## C3 Ca1 S6 Ta6 (C2/m)
DFT (r2SCAN) results
NN Ta–C separation: 2.23 Å
NN Ta–S separation: 2.51 Å
NN Ca–S separation: 2.79 Å